Calculated properties

| crystal | system | functional | remark | result |
|---|---|---|---|---|
| AlCpI2 adsorbed on Al-terminated Al3Ta(110) | - | rev-vdW-DF2 | this method missed its lab check | E_ads (negative if bound) -2.61 eV; formation energy relative to Al(s), CH₄(g), HI(g) and H₂(g) 1.28 eV |
| gaseous SnF4(SMe2)⁺ | doublet, in loosely held pieces, cation of: (dimethyl sulfide)tetrafluorotin | ωB97X-D3(BJ) | - | Hirshfeld atomic charge of Sn 1.01 e; least positive Hirshfeld partial charge among the fluorine atoms -0.26 e; maximum Hirshfeld partial charge among the F atoms -0.23 e; spin population (Hirshfeld) of the tin atom 0.00; lowest Hirshfeld spin population (Nα − Nβ) on one F atom 0.00; max. Hirshfeld spin on any one F atom 0.02 |
| aqueous-phase hydrolysis of the Si-N linkage by H₃O⁺ in the Si(NH₂)₃-N(CH₃)SiH₃ cluster representing SiCN | 3 further explicit waters, etchant at 1 mol/L, associative path | LC-ωPBE-D3(BJ)/SMD//B3LYP-D4 | this method missed its lab check; the change with temperature is unreliable; probably overstates the barrier, as another protonated group would leave first; ωB97M-V's Si-N barriers are far below those from measured etch rates | log10(k_Eyring/s⁻¹) per bond at 80 °C with 1 mol/L etchant 3.1; log10(k_Eyring/s⁻¹) per bond at 160 °C with 1 mol/L etchant 4.7 |
| lone Ti atom on a substrate-free pristine InSe single layer | where it lands, in a periodic sheet of 64 atoms | HSE06+rVV10 on r2SCAN+rVV10 geometries | the spin state depends on the k-mesh | highest occupied eigenvalue aligned to the electrostatic vacuum potential on the atom's side -4.03 eV; lowest unoccupied level relative to vacuum on the atom side -3.85 eV |
| clean (110) face of AlAs | reaction Sb (adatom) + As (top layer) → Sb (top layer) + As (adatom) (incorporation of an adatom), 1.36 nm² cell | HSE06-D3(BJ)//r2SCAN+rVV10 | not checked against measurements | ΔE of incorporation (negative = energetically favorable) 0.52 eV |
| otherwise clean Si(001)-2×1 under −3.0% in-plane strain | reaction SiH2Cl* → SiHCl* + H* (decomposition of an adsorbed fragment; the group's H moves to a surface Si atom that is two bonds from its site, and its Si atom bonds to a surface Si atom that is two bonds from its site) at the two atoms of one dimer (Si-SiH2Cl and Si-Cl), 2.22 nm² cell | HSE06-D3(BJ)//r2SCAN+rVV10 | r2SCAN+rVV10 missed its lab check on barriers; a state with two lone dangling bonds may have a lower, spin-polarized form; the saddle may be that of another motion | Ea 1.20 eV; reverse barrier 1.86 eV |
| amorphous SiO₂ surface with 1.4 free OH/nm² | etch step (*O)3Si(OH) + HF(g) + HF(g) → (*O)3SiF + HF(g) + H2O(g) (HF replacing OH, with a second HF as the proton's relay), at the Si that starts bonded to O at 1.62, O at 1.64, O at 1.64 and O at 1.66 Å, whose 1.62 Å bond breaks, 1.45 nm² cell | RPBE//r2SCAN+rVV10 | not checked against measurements; one patch of a glass that a learned potential made; one site of one small amorphous model; other bonds change too; the surface is metastable, as it has a lower form | E(separated products) − E(separated reactants) -0.45 eV; energy change on forming the adsorbed products from the separated reactants -0.55 eV; energy cost of releasing both volatile products from the surface into the gas phase 0.10 eV |
| the reaction SiH3Cl* → SiH2Cl* + H* on Si-terminated tetragonal MoSi2(112) precovered with 14.5 F per nm² | 1.24 nm² cell | RPBE//rev-vdW-DF2 | not checked against measurements; the surface itself rearranges; the layer rearranges into a higher form than its reference, and a lower one may exist; the layer has a lower arrangement that the search missed; may include a further rebuilding of the surface | reaction energy relative to isolated adsorbed species, without coadsorbate interactions 0.54 eV |